Crystal & System & Theory & Remark & Fermi level position above the Si0.5Ge0.5 VBM where the stable charge state changes between 0 and -1 [eV] \\
\hline
Ge dangling bond (backed by two Si and one Ge) with N in place of the Ge near the interface of SiO2 on relaxed Si0.5Ge0.5(001) & Si0.5Ge0.5 side of interface 2, d = 0.5 Å & DFT-r2SCAN & one site in one model; the same calculation in HSE06 missed its lab check & 0.59 \\